Calculated properties

compound, symmetry, system, functional, remark, result
zincblende carborundum, -, "magnesium atom occupying a silicon lattice site, N↑ − N↓ equivalent to 2 μB at q = 0 and 1 μB at q = -1", r²SCAN, such values missed their lab check, "relaxation energy (charge 0, from the geometry of charge -1) 0.19 eV; Huang Rhys factor (charge 0, from the geometry of charge -1) 2.5; effective phonon energy (charge 0, along the 0/-1 configuration coordinate) 56 meV; relaxation energy (charge -1, from the geometry of charge 0) 0.22 eV; Huang Rhys factor (charge -1, from the geometry of charge 0) 2.9; effective phonon energy (charge -1, along the 0/-1 configuration coordinate) 63 meV"
β-gallia, "C2/m, #12", "niobium atom occupying a gallium lattice site, Ga site, CN = 6 (O), d_avg = 2.00 Å, M = 0 μB (q = +2), 1 μB (q = +1)", DD-r²SCAN, such values missed their lab check, "relaxation energy (charge +2, from the geometry of charge +1) 1.13 eV; Huang Rhys factor (charge +2, from the geometry of charge +1) 22; effective phonon energy (charge +2, along the +2/+1 configuration coordinate) 45 meV; relaxation energy (charge +1, from the geometry of charge +2) 1.17 eV; Huang Rhys factor (charge +1, from the geometry of charge +2) 23; effective phonon energy (charge +1, along the +2/+1 configuration coordinate) 45 meV"
hafnium zirconate, "Pc, #7", "carbon atom occupying an oxygen lattice site, initially on an O site coordinated by 2 Hf + 2 Zr (mean bond 2.19 Å), after trapping an electron on an O site with 2 Hf + 2 Zr (mean bond 2.19 Å), magnetic moment 0 μB for q = +4 and 1 μB for q = +3, q = +3 in its metastable geometry", r²SCAN, it has rearranged away from the named sites; from an extrapolated curve; such values missed their lab check, "relaxation energy (charge +3, from the geometry of charge +4) 1.12 eV; Huang Rhys factor (charge +3, from the geometry of charge +4) 45"
monoclinic hafnium dioxide, "P2_1/c, #14", "tin atom occupying a hafnium lattice site next to a carbon atom occupying an oxygen lattice site, O site, CN = 4 (Hf), d_avg = 2.20 Å, M = 1 μB (q = -1), 0 μB (q = -2)", r²SCAN, one charge is never the lowest (negative U); such values missed their lab check, "relaxation energy (charge -1, from the geometry of charge -2) 0.91 eV; Huang Rhys factor (charge -1, from the geometry of charge -2) 24; effective phonon energy (charge -1, along the -1/-2 configuration coordinate) 30 meV; relaxation energy (charge -2, from the geometry of charge -1) 0.93 eV; Huang Rhys factor (charge -2, from the geometry of charge -1) 24; effective phonon energy (charge -2, along the -1/-2 configuration coordinate) 32 meV"
diamond cubic Si, Fd-3m, "Bi on Si's site next to interstitial Si, net spin 1 μB at charge +2 and 0 μB at charge +1, in a metastable form at charge +1", HISS, one charge is never the lowest (negative U); it has rearranged away from the named sites; the pair isn't bound at some charges; such values missed their lab check, "relaxation energy (charge +2, from the geometry of charge +1) 0.32 eV; Huang Rhys factor (charge +2, from the geometry of charge +1) 16; effective phonon energy (charge +2, along the +2/+1 configuration coordinate) 20 meV; relaxation energy (charge +1, from the geometry of charge +2) 0.22 eV; Huang Rhys factor (charge +1, from the geometry of charge +2) 15; effective phonon energy (charge +1, along the +2/+1 configuration coordinate) 15 meV"
wurtzite GaN, P63mc, "Li on Ga's site next to Mg on Ga's site, net spin 1 μB at charge 0 and 2 μB at charge -1, in a metastable form at charge -1", HSE06, from an extrapolated curve; such values missed their lab check, "relaxation energy (charge -1, from the geometry of charge 0) 1.06 eV; Huang Rhys factor (charge -1, from the geometry of charge 0) 35"
alpha-aluminium oxide, -, "carbon atom occupying an oxygen lattice site, N↑ − N↓ equivalent to 0 μB at q = +4 and 1 μB at q = +3", HISS, it has rearranged away from the named sites; the same atoms are lower as another defect; an unsure charge correction; such values missed their lab check, "relaxation energy (charge +4, from the geometry of charge +3) 1.86 eV; Huang Rhys factor (charge +4, from the geometry of charge +3) 29; effective phonon energy (charge +4, along the +4/+3 configuration coordinate) 57 meV; relaxation energy (charge +3, from the geometry of charge +4) 2.07 eV; Huang Rhys factor (charge +3, from the geometry of charge +4) 31; effective phonon energy (charge +3, along the +4/+3 configuration coordinate) 62 meV"
hexagonal germanium oxide, -, "magnesium atom occupying a germanium lattice site, N↑ − N↓ equivalent to 1 μB at q = -1 and 0 μB at q = -2", r²SCAN, such values missed their lab check, "relaxation energy (charge -1, from the geometry of charge -2) 0.63 eV; Huang Rhys factor (charge -1, from the geometry of charge -2) 20; effective phonon energy (charge -1, along the -1/-2 configuration coordinate) 20 meV; relaxation energy (charge -2, from the geometry of charge -1) 0.95 eV; Huang Rhys factor (charge -2, from the geometry of charge -1) 31; effective phonon energy (charge -2, along the -1/-2 configuration coordinate) 24 meV"
aluminium nitride, -, "phosphorus atom occupying an aluminum lattice site, N↑ − N↓ equivalent to 1 μB at q = -1 and 0 μB at q = -2", HISS, one charge is never the lowest (negative U); such values missed their lab check, "relaxation energy (charge -1, from the geometry of charge -2) 0.97 eV; Huang Rhys factor (charge -1, from the geometry of charge -2) 16; effective phonon energy (charge -1, along the -1/-2 configuration coordinate) 55 meV; relaxation energy (charge -2, from the geometry of charge -1) 1.04 eV; Huang Rhys factor (charge -2, from the geometry of charge -1) 17; effective phonon energy (charge -2, along the -1/-2 configuration coordinate) 56 meV"
zinc-blende GaAs, F-43m, "Si on As's site next to a vacancy of Ga, net spin 0 μB at charge 0 and 1 μB at charge -1", HSE06, it has rearranged away from the named sites; the same atoms are lower as another defect; one charge is never the lowest (negative U); from an extrapolated curve; such values missed their lab check, "relaxation energy (charge 0, from the geometry of charge -1) 0.73 eV"
diamond (carbon), -, "substitutional sodium atom, N↑ − N↓ equivalent to 3 μB at q = 0 and 2 μB at q = -1", HSE06, the spin is unsure; such values missed their lab check, "relaxation energy (charge 0, from the geometry of charge -1) 0.09 eV; Huang Rhys factor (charge 0, from the geometry of charge -1) 3.1; effective phonon energy (charge 0, along the 0/-1 configuration coordinate) 30 meV; relaxation energy (charge -1, from the geometry of charge 0) 0.12 eV; Huang Rhys factor (charge -1, from the geometry of charge 0) 3.3; effective phonon energy (charge -1, along the 0/-1 configuration coordinate) 37 meV"
antiferrodistortive strontium titanium oxide, -, "copper atom occupying a titanium lattice site, M_tot = 1 μ_B at q = 0, M_tot = 2 μ_B at q = -1, metastable state at q = 0", HISS, may be a broken-symmetry spin state; depends on the cell's size; may include a distortion of the host itself; from an extrapolated curve; such values missed their lab check, "relaxation energy (charge -1, from the geometry of charge 0) 1.31 eV; Huang Rhys factor (charge -1, from the geometry of charge 0) 31"
monoclinic indium gallium zinc oxide, "P2/m, #10", "gallium-site vacancy next to a hafnium atom occupying an indium lattice site, cation-ordered model, 6-fold O-coordinated In site, mean neighbour distance 2.19 Å, spin moment 3 μB at charge +3 and 2 μB at charge +2", DD-r²SCAN, the same atoms are lower as another defect; the spin is unsure; an unsure charge correction; such values missed their lab check, "relaxation energy (charge +3, from the geometry of charge +2) 1.08 eV; Huang Rhys factor (charge +3, from the geometry of charge +2) 39; effective phonon energy (charge +3, along the +3/+2 configuration coordinate) 23 meV; relaxation energy (charge +2, from the geometry of charge +3) 1.38 eV; Huang Rhys factor (charge +2, from the geometry of charge +3) 41; effective phonon energy (charge +2, along the +3/+2 configuration coordinate) 30 meV"